Q: What does r2SCAN+rVV10 on r2SCAN geometries give for brittle cleavage along a (111) sheet of Y solutes occupying Ir lattice sites in cubic iridium (Ir) in Fm-3m (3.91 Y atoms/nm² (1 per 4 primitive surface cells), charge-neutral supercell, cleaved between atomic layers 2.22 Å apart) (remark: the same calculation in r2SCAN missed its lab check)?
A: The change in relaxed work of separation per Y atom (bulk-to-surface segregation energy, negative if embrittling) is -1.93 eV and the relaxed (W_sep − W_sep,pure)/W_sep,pure is -20.5 %.